Task: estimate the r2SCAN+rVV10 result for HCOOH adsorbed on bare monoclinic ZrO2(-111) (coverage 0.75 per nm², intact) (remark: at best metastable, as a reacted form is lower in r2SCAN+rVV10).
Answer: length of the shortest adsorbate-to-surface O-Zr bond 2.09 Å, length of the shortest adsorbate-to-surface C-O bond 1.41 Å, largest change in C-O bond length on adsorption 0.140 Å, largest change in O-H bond length on adsorption -0.003 Å and largest change in C-H bond length on adsorption -0.002 Å